Simulation summary

crystal & symmetry & measured & theory & remark & static ε$_r$ \\
\hline
SrMoO4 & C2/c & SrMoO4 (I41/a): static permittivity = 9.49 (ceramic, microwave frequency) & GGA-PBEsol & doubtful: it relaxed to a cell whose proportions differ from the given one's by over 8% & 12 \\